crystal & space group & functional & remark & highest phonon wavenumber at q = 0 (without LO–TO splitting) [cm^-1] \\
\hline
CoP2 (cobalt diphosphide) & P21/c, no. 14 & DFT (r2SCAN) & without LO-TO splitting & 495 \\
ZnThN2 & Cmc21 & r2SCAN+rVV10 & without LO-TO splitting & 677 \\